Simulation summary

## amorphous Al2O3 film surface with an areal OH density of 7.2/nm², H2 adsorbed on a full inhibitor layer of hexamethyldisilazane (bound by SiMe3(NHSiMe3) + H* → SiC3H9* + SiC3H11N; 2.7 per nm²), 1.11 nm² periodic slab model
r2SCAN+rVV10 results
remark: one patch of a glass that a learned potential made; the slab has a lower form
minimum H(molecule)–Si(surface) distance: 3.18 Å
net charge of the adsorbed molecule by Bader charge analysis: 0.00 e

## Si(100)-(2×1) with H-Si-Si-H surface dimers (one H per dimer atom), (1-ethyl-1,4-cyclohexadiene)(ethylbenzene)ruthenium adsorbed, 1.18 nm² periodic slab model
r2SCAN+rVV10 results
minimum H(molecule)–Si(surface) distance: 3.03 Å

## amorphous SiO2 with 4.1 OH per nm², (2,4-dimethylpentadienyl)(ethylcyclopentadienyl)ruthenium adsorbed on a full inhibitor layer of bis(dimethylamino)dimethylsilane (bound by SiMe2(NMe2)2 + H* → SiC4H12N* + C2H7N; 2.1 per nm²), 1.45 nm² cell
r2SCAN+rVV10 results
remark: one patch of a glass that a learned potential made; the slab has a lower form
minimum H(molecule)–Si(surface) distance: 3.07 Å
Δz of the precursor's Ru from the undisturbed layer's top heavy atom, positive above it: 1.3 Å
net charge of the adsorbed molecule by Bader charge analysis: 0.00 e